PBEsol+SOC predicts that the (100) PuMn<sub>2</sub>Si<sub>2</sub> surface (I4/mmm, tetragonal) (5.7 Å film) has a max. atomic spin moment m<sub>s</sub> of 4.763 μ_B and a max. abs. orbital moment on a single atom of 2.818 μ_B. HISS predicts that Rh9Co2Zn (P4/mmm) has a max. atomic spin moment m<sub>s</sub> of 2.550 μ_B. DFT-r2SCAN predicts that cubic perovskite CsVF<sub>3</sub> has a max. atomic spin moment m<sub>s</sub> of 2.463 μ_B. DFT-r2SCAN gives the (11-20) CoAs<sub>2</sub>O<sub>6</sub> surface (P-31m, trigonal) (4.8 Å film) (remark: not the ground state) a max. atomic spin moment m<sub>s</sub> of 2.583 μ_B. optPBE-vdW gives the (001) TlFeBr<sub>3</sub> surface (Pnma, orthorhombic) (7.5 Å film) a max. atomic spin moment m<sub>s</sub> of 3.448 μ_B. DFT-HSE06 gives UTi2O6 (C2/m) a max. atomic spin moment m<sub>s</sub> of 1.635 μ_B. DFT-PBEsol gives the (110) surface of MoCo3Al2 (P4/mmm) (3.9 Å film) (remark: doubtful) a max. atomic spin moment m<sub>s</sub> of 1.048 μ_B. DFT-PBEsol gives Rb<sub>2</sub>TlTb<sub>3</sub>S<sub>6</sub> (C2/m, monoclinic) a max. atomic spin moment m<sub>s</sub> of 5.861 μ_B. DFT-HSE06 predicts that FeNiTi<sub>2</sub>O<sub>6</sub> (R3, rhombohedral) has a max. atomic spin moment m<sub>s</sub> of 3.678 μ_B. DFT-HSE06 predicts that RbGeVCl<sub>6</sub> (P312, trigonal) has a max. atomic spin moment m<sub>s</sub> of 1.826 μ_B. DFT-PBEsol gives SrCoAsO6 (P312) a max. atomic spin moment m<sub>s</sub> of 1.156 μ_B. BEEF-vdW predicts that CrRuFeGe (R3m, rhombohedral) (remark: doubtful: the moment doesn't fit the electron count, so bands are partly filled on this k-mesh) has a max. atomic spin moment m<sub>s</sub> of 2.038 μ_B. RS-DDH predicts that a Zn substitutional on Al in double perovskite strontium aluminum tantalate (Fm-3m, cubic) (1 in 4) has a max. atomic spin moment m<sub>s</sub> of 0.156 μ_B. DFT-HSE06 gives a neutral Sb vacancy in Sr<sub>2</sub>SbBr (R-3m, rhombohedral) (28-atom cell) a max. atomic spin moment m<sub>s</sub> of 0.009 μ_B. SCAN0 gives a Mg substitutional on Ga in InGa<sub>2</sub>As<sub>2</sub>Sb (I-4m2, tetragonal) (1 in 10) a max. atomic spin moment m<sub>s</sub> of 0.108 μ_B. Hartree-Fock gives MnHg<sub>15</sub>S<sub>16</sub> (I-43m, cubic) a max. atomic spin moment m<sub>s</sub> of 4.706 μ_B. r2SCAN+D3(BJ) gives the (100) surface of VAlO3 (P21/m) (14.7 Å film) (remark: not the ground state) a max. atomic spin moment m<sub>s</sub> of 1.692 μ_B. DFT-r2SCAN gives the (10-10) surface of Cu2FeAlO4 (P-3m1) (12.2 Å film) a max. atomic spin moment m<sub>s</sub> of 4.014 μ_B. HISS predicts that the (100) GdCuOSe surface (P4/nmm, tetragonal) (5.8 Å film) has a max. atomic spin moment m<sub>s</sub> of 6.927 μ_B. DFT-PBEsol predicts that the (100) surface of NiSeO3 (Pnma) (8.8 Å film) (remark: not the ground state) has a max. atomic spin moment m<sub>s</sub> of 1.588 μ_B. SCAN gives Cs6Li9SBr14 (Cm) a max. atomic spin moment m<sub>s</sub> of 0.410 μ_B. optB86b-vdW predicts that orthorhombic CuGeO3 (Pmma) (remark: not the ground state) has a max. atomic spin moment m<sub>s</sub> of 0.621 μ_B. DFT-PBEsol gives a Fe substitutional on Si in silicon dioxide (SiO<sub>2</sub>) (I-42d, tetragonal) (25% Fe) (remark: doubtful: the cells may differ in a second way, such as a distortion that only some of them made, so their differences needn't come from the stated change) a max. atomic spin moment m<sub>s</sub> of 2.948 μ_B. r2SCAN+rVV10 predicts that CdCo2F6 (P-31m) has a max. atomic spin moment m<sub>s</sub> of 2.700 μ_B.